Calculated properties

PET-OMat-S (machine-learned potential) run on tetragonal InGa2Bi3 [I-4m2] finished: ΔEf = 0.05 eV per atom
DFT-r2SCAN run on CdTe, (110) slab, about 9 Å thick, with S for the outermost Te finished: calculated energy gap = 1.43 eV
DFT-PBEsol run on pyrite-type SnO2 (001) surface, 10.2 Å film finished: conduction band minimum below the vacuum level = 6.72 eV; vs expt.: SnO2 (P42/mnm): electron affinity 4.8 eV
PET-OMAD-S (machine-learned potential) run on Ta2AsP [Imm2] (remark: without LO-TO splitting) finished: maximum zone-center phonon frequency (no LO-TO splitting) = 382 cm⁻¹
SevenNet-l3i5 (machine-learned potential) run on CrB-type ZrSi, neutral O interstitial, 24-atom cell, Zr-rich finished: E_form = -2.17 eV
MS2 run on tetragonal YTaO4 (100) surface [I-4m2], 8.0 Å film finished: VBM depth below vacuum = 6.69 eV
DFT-PBEsol run on tetragonal ordered Ta0.5Nb0.5C (110) surface [P4/mmm], 8.9 Å film finished: average distance from each atom to its closest neighbor = 2.127 angstrom, slab thickness d between the centres of the outermost atoms = 6.760 angstrom, separation of the closest pair of atoms = 2.041 angstrom
DFT (LDA) run on monoclinic Ru3Co (001) surface [C2/m], 13.7 Å film (remark: doubtful: it includes the strain energy of another functional's geometry) finished: E_surf = 3.65 J m-2